Compound	Case	Theory	Remark	Result
BHF* → BH* + F* on Mo(111)	-	harmonic transition-state theory on rev-vdW-DF2	this method missed its lab check on barriers	log10 of the forward rate constant in s⁻¹ at 200 °C 9.4; log10 of the forward rate constant in s⁻¹ at 300 °C 10.0; log10 of the forward rate constant in s⁻¹ at 400 °C 10.5; log10(k_rev/s⁻¹) at 300 °C, per site at unit coverages 5.7
CH3C(O)O* → CH2C(O)O* + H* on Rh(111)	-	harmonic transition-state theory on optB88-vdW//rev-vdW-DF2	the same calculation in rev-vdW-DF2 missed its lab check on barriers	log10 of the forward rate constant in s⁻¹ at 200 °C 1.9; log10 of the forward rate constant in s⁻¹ at 300 °C 3.7; log10 of the forward rate constant in s⁻¹ at 400 °C 5.0; log10(k_rev/s⁻¹) at 300 °C, per site at unit coverages 7.9
the reaction Mo((CH3)3CN)2(N(CH3)2)* → Mo((CH3)3CN)2* + N(CH3)2* on Si-terminated Mo3Si(110)	-	harmonic transition-state theory on RPBE//rev-vdW-DF2	-	log10 of the forward rate constant in s⁻¹ at 200 °C 4.0; log10 of the forward rate constant in s⁻¹ at 300 °C 5.5; log10 of the forward rate constant in s⁻¹ at 400 °C 6.6; log10(k_rev/s⁻¹) at 300 °C, per site at unit coverages 0.2
surface reaction CCN* → C2* + N* on the Al-terminated γ-TiAl(110) surface	-	harmonic transition-state theory on RPBE//rev-vdW-DF2	-	log10 of the forward rate constant in s⁻¹ at 200 °C 7.4; log10 of the forward rate constant in s⁻¹ at 300 °C 8.4; log10 of the forward rate constant in s⁻¹ at 400 °C 9.2; log10(k_rev/s⁻¹) at 300 °C, per site at unit coverages 1.9
the reaction H2O* → OH* + H* on Ru(0001) precovered with 11.8 O per nm²	1.02 nm² cell	harmonic transition-state theory on optB88-vdW//rev-vdW-DF2	the same calculation in rev-vdW-DF2 missed its lab check on clean surfaces' barriers; the layer rearranges into a higher form than its reference, and a lower one may exist	log10 of the forward rate constant in s⁻¹ at 200 °C -0.5; log10 of the forward rate constant in s⁻¹ at 300 °C 1.8; log10 of the forward rate constant in s⁻¹ at 400 °C 3.5
SiHF2* → SiF2* + H* on Ir(211)	-	harmonic transition-state theory on optB88-vdW//rev-vdW-DF2	the same calculation in rev-vdW-DF2 missed its lab check on barriers; the saddle is mainly another motion than the bond's breaking	log10 of the forward rate constant in s⁻¹ at 200 °C 11.7; log10 of the forward rate constant in s⁻¹ at 300 °C 11.8; log10 of the forward rate constant in s⁻¹ at 400 °C 11.9; log10(k_rev/s⁻¹) at 300 °C, per site at unit coverages 1.2
reaction AlCpCl2* → AlCl2* + (Cp)* on Al/Co-terminated CoAl(110)	-	harmonic transition-state theory on rev-vdW-DF2	this method missed its lab check on barriers	log10 of the forward rate constant in s⁻¹ at 200 °C 7.0; log10 of the forward rate constant in s⁻¹ at 300 °C 8.2; log10 of the forward rate constant in s⁻¹ at 400 °C 9.0; log10(k_rev/s⁻¹) at 300 °C, per site at unit coverages 10.3; log10 of the fraction of gas-phase collisions with the surface that lead to reaction at 300 °C 0.0
reaction acac* → CH3C(O)CHC(CH2)O* + H* on Si-terminated IrSi(011) (axes b < a < c)	acac: acetylacetonate	harmonic transition-state theory on rev-vdW-DF2	this method missed its lab check on barriers	log10 of the forward rate constant in s⁻¹ at 200 °C 10.2; log10 of the forward rate constant in s⁻¹ at 300 °C 10.8; log10 of the forward rate constant in s⁻¹ at 400 °C 11.3; log10(k_rev/s⁻¹) at 300 °C, per site at unit coverages 7.6
the reaction CHCCHCHC* → CCHCHC* + CH* on Ni(111)	-	harmonic transition-state theory on rev-vdW-DF2	this method missed its lab check on barriers	log10 of the forward rate constant in s⁻¹ at 200 °C 1.4; log10 of the forward rate constant in s⁻¹ at 300 °C 3.4; log10 of the forward rate constant in s⁻¹ at 400 °C 4.8; log10(k_rev/s⁻¹) at 300 °C, per site at unit coverages 6.7
the reaction RuCp2* + H* → Ru(Cp)* + CpH* on Al-terminated RuAl(100)	-	harmonic transition-state theory on rev-vdW-DF2	this method missed its lab check on barriers; the path may rise further; only an estimate, as no saddle converged	log10 of the forward reaction rate per site in s⁻¹ at unit coverages and 200 °C -5.2; log10 of the forward reaction rate per site in s⁻¹ at unit coverages and 300 °C -2.3; log10 of the forward reaction rate per site in s⁻¹ at unit coverages and 400 °C -0.3; log10(k_rev/s⁻¹) at 300 °C, per site at unit coverages -17.9
reaction HI* → H* + I* on Al/Ni-terminated NiAl(110) precovered with 4.3 I per nm²	lateral cell area: 0.94 nm²	harmonic transition-state theory on rev-vdW-DF2	this method missed its lab check on clean surfaces' barriers	log10 of the forward rate constant in s⁻¹ at 200 °C 13.0; log10 of the forward rate constant in s⁻¹ at 300 °C 12.9; log10 of the forward rate constant in s⁻¹ at 400 °C 12.8; log10(k_rev/s⁻¹) at 300 °C, per site at unit coverages 4.6
reaction HF* → F* + H* on Al-terminated θ-CuAl2(001) precovered with 10.9 F per nm²	lateral cell area: 1.46 nm²	harmonic transition-state theory on rev-vdW-DF2	this method missed its lab check on clean surfaces' barriers; the surface itself rearranges; the layer rearranges into a lower form than its reference; the layer has a lower arrangement that the search missed; the barrier may be too high, as the path starts above the reactants' lowest state; counts from the reactant's rearranged layer; the top may be too high, as its layer is in a higher form than the reactant's; the search may have missed a lower arrangement of the layer; may include a further rebuilding of the surface; the saddle is mainly another motion than the bond's breaking	log10 of the forward rate constant in s⁻¹ at 200 °C 4.4; log10 of the forward rate constant in s⁻¹ at 300 °C 6.2; log10 of the forward rate constant in s⁻¹ at 400 °C 7.5
the reaction Ti(NH3)F4* → TiF4* + NH3* on N/Ti-terminated TiN(100)	-	harmonic transition-state theory on rev-vdW-DF2	this method missed its lab check on barriers	log10 of the forward rate constant in s⁻¹ at 200 °C 0.3; log10 of the forward rate constant in s⁻¹ at 300 °C 2.5; log10 of the forward rate constant in s⁻¹ at 400 °C 4.1
dissociation of adsorbed SiF3N(CH3)2 into adsorbed N(CH3)2 and SiF3 on the Si-terminated CoSi2(111) surface	-	harmonic transition-state theory on r2SCAN+rVV10//rev-vdW-DF2	the same calculation in rev-vdW-DF2 missed its lab check on barriers; only an estimate, as no saddle converged	log10 of the forward rate constant in s⁻¹ at 200 °C 1.0; log10 of the forward rate constant in s⁻¹ at 300 °C 2.7; log10 of the forward rate constant in s⁻¹ at 400 °C 3.9; log10(k_rev/s⁻¹) at 300 °C, per site at unit coverages -3.9; log10 of the fraction of gas-phase collisions with the surface that lead to reaction at 300 °C -9.7
the reaction Ta(CH3)Cl2* → Ta(CH3)Cl* + Cl* on Si-terminated TaSi2(10-12)	-	harmonic transition-state theory on optB88-vdW//rev-vdW-DF2	the same calculation in rev-vdW-DF2 missed its lab check on barriers; the surface itself rearranges	log10 of the forward rate constant in s⁻¹ at 200 °C 7.9; log10 of the forward rate constant in s⁻¹ at 300 °C 8.8; log10 of the forward rate constant in s⁻¹ at 400 °C 9.4
the reaction SiHBr2* → SiBr2* + H* on Si-terminated tetragonal MoSi2(112)	-	harmonic transition-state theory on r2SCAN+rVV10//rev-vdW-DF2	the same calculation in rev-vdW-DF2 missed its lab check on barriers	log10 of the forward rate constant in s⁻¹ at 200 °C 5.6; log10 of the forward rate constant in s⁻¹ at 300 °C 6.7; log10 of the forward rate constant in s⁻¹ at 400 °C 7.6; log10(k_rev/s⁻¹) at 300 °C, per site at unit coverages 3.7
the reaction CH3NH2* → CH3NH* + H* on Sc/Si-terminated ScSi(010) (axes c < a < b)	-	harmonic transition-state theory on optB88-vdW//rev-vdW-DF2	the same calculation in rev-vdW-DF2 missed its lab check on barriers; the program warned about an electronic state	log10 of the forward rate constant in s⁻¹ at 200 °C 3.7; log10 of the forward rate constant in s⁻¹ at 300 °C 5.1; log10 of the forward rate constant in s⁻¹ at 400 °C 6.2
surface reaction MoO(OH)(ads) → MoO(ads) + OH(ads) on Mo/N-terminated β-Mo2N(001)	-	harmonic transition-state theory on r2SCAN+rVV10//rev-vdW-DF2	the same calculation in rev-vdW-DF2 missed its lab check on barriers	log10 of the forward rate constant in s⁻¹ at 200 °C -3.7; log10 of the forward rate constant in s⁻¹ at 300 °C -0.8; log10 of the forward rate constant in s⁻¹ at 400 °C 1.2; log10(k_rev/s⁻¹) at 300 °C, per site at unit coverages 12.0
dissociation of TaF5* into TaF4* and F* on N-terminated ε-TaN(10-11)	-	harmonic transition-state theory on optB88-vdW//rev-vdW-DF2	the same calculation in rev-vdW-DF2 missed its lab check on barriers; no saddle was found on the path	log10 of the forward rate constant in s⁻¹ at 200 °C 12.4; log10 of the forward rate constant in s⁻¹ at 300 °C 12.7; log10 of the forward rate constant in s⁻¹ at 400 °C 12.9; log10(k_rev/s⁻¹) at 300 °C, per site at unit coverages 3.1; log10 of the fraction of gas-phase collisions with the surface that lead to reaction at 300 °C 0.0
surface reaction cyclo[CH2CH2CH2CHCHCH](ads) → chd(ads) + H(ads) on Co(0001)	chd: 1,3-cyclohexadiene	harmonic transition-state theory on RPBE//rev-vdW-DF2	-	log10 of the forward rate constant in s⁻¹ at 200 °C 7.0; log10 of the forward rate constant in s⁻¹ at 300 °C 8.1; log10 of the forward rate constant in s⁻¹ at 400 °C 8.8; log10(k_rev/s⁻¹) at 300 °C, per site at unit coverages 8.1
dissociation of adsorbed Al(C2H5)I2 into Al(C2H5)I* and I* on Al-terminated Al3Ti(110)	-	harmonic transition-state theory on r2SCAN+rVV10//rev-vdW-DF2	the same calculation in rev-vdW-DF2 missed its lab check on barriers	log10 of the forward rate constant in s⁻¹ at 200 °C 12.0; log10 of the forward rate constant in s⁻¹ at 300 °C 12.0; log10 of the forward rate constant in s⁻¹ at 400 °C 12.1; log10(k_rev/s⁻¹) at 300 °C, per site at unit coverages 11.8; log10 of the fraction of gas-phase collisions with the surface that lead to reaction at 300 °C 0.0
C2H5_ad → CH3CH_ad + H_ad on δ-Ni2Si (100) (Ni-terminated, axes b < a < c)	-	harmonic transition-state theory on rev-vdW-DF2	this method missed its lab check on barriers	log10 of the forward rate constant in s⁻¹ at 200 °C 7.0; log10 of the forward rate constant in s⁻¹ at 300 °C 8.1; log10 of the forward rate constant in s⁻¹ at 400 °C 8.8; log10(k_rev/s⁻¹) at 300 °C, per site at unit coverages 10.4
dissociation of SiIN(C(CH3)(NCH3))(CH3)* into Me-amd* and SiI* on Ni/Si-terminated NiSi(111)	Me-amd: N,N'-dimethylacetamidinate	harmonic transition-state theory on RPBE//rev-vdW-DF2	the surface itself rearranges; a lower path, on which other bonds change too, may exist	log10 of the forward rate constant in s⁻¹ at 200 °C 6.2; log10 of the forward rate constant in s⁻¹ at 300 °C 7.2; log10 of the forward rate constant in s⁻¹ at 400 °C 8.0; log10(k_rev/s⁻¹) at 300 °C, per site at unit coverages -0.1
reaction CpH* → (Cp)* + H* on Si-terminated ZrSi2(021) (axes c < a < b)	-	harmonic transition-state theory on optB88-vdW//rev-vdW-DF2	the same calculation in rev-vdW-DF2 missed its lab check on barriers	log10 of the forward rate constant in s⁻¹ at 200 °C 4.3; log10 of the forward rate constant in s⁻¹ at 300 °C 6.0; log10 of the forward rate constant in s⁻¹ at 400 °C 7.2; log10(k_rev/s⁻¹) at 300 °C, per site at unit coverages 3.7; log10 of the fraction of gas-phase collisions with the surface that lead to reaction at 300 °C -0.2
elementary step Si3H8* → SiH3SiHSiH3* + H* over the silicon-terminated (021) facet of C49-phase TiSi2 (axis convention a < c < b)	-	harmonic transition-state theory on RPBE//rev-vdW-DF2	an adsorbate has partly split; further bonds break past the saddle; the reactant is unbound in this method, so this means little	log10 of the forward rate constant in s⁻¹ at 200 °C 12.0; log10 of the forward rate constant in s⁻¹ at 300 °C 12.1; log10 of the forward rate constant in s⁻¹ at 400 °C 12.1
dissociation of adsorbed TaF3 into TaF2* and F* on Al-terminated Al3Ta(110)	-	harmonic transition-state theory on optB88-vdW//rev-vdW-DF2	the same calculation in rev-vdW-DF2 missed its lab check on barriers	log10 of the forward rate constant in s⁻¹ at 200 °C 9.2; log10 of the forward rate constant in s⁻¹ at 300 °C 9.9; log10 of the forward rate constant in s⁻¹ at 400 °C 10.4; log10(k_rev/s⁻¹) at 300 °C, per site at unit coverages 11.5; log10 of the fraction of gas-phase collisions with the surface that lead to reaction at 300 °C 0.0
reaction Ru(EtCp)* → Ru(cyclo[C(CHCH3)CHCHCHCH])* + H* on Ru/Si-terminated CsCl-type RuSi(110)	-	harmonic transition-state theory on optB88-vdW//rev-vdW-DF2	the same calculation in rev-vdW-DF2 missed its lab check on barriers	log10 of the forward rate constant in s⁻¹ at 200 °C 2.5; log10 of the forward rate constant in s⁻¹ at 300 °C 4.3; log10 of the forward rate constant in s⁻¹ at 400 °C 5.6; log10(k_rev/s⁻¹) at 300 °C, per site at unit coverages 9.2
reaction between RhCl₃ and SiH₃ adsorbates giving surface-bound RhCl₂ and SiH₃Cl on the Si-terminated (011) face of MnP-structured RhSi (axes chosen so that b < a < c)	-	harmonic transition-state theory on rev-vdW-DF2	this method missed its lab check on barriers; further bonds break past the saddle	log10 of the forward reaction rate per site in s⁻¹ at unit coverages and 200 °C 10.7; log10 of the forward reaction rate per site in s⁻¹ at unit coverages and 300 °C 11.3; log10 of the forward reaction rate per site in s⁻¹ at unit coverages and 400 °C 11.7; log10(k_rev/s⁻¹) at 300 °C, per site at unit coverages 13.1